ErMg<sub>3</sub> (No. 225) | DFT (r2SCAN) | V/N 24 A^3/atom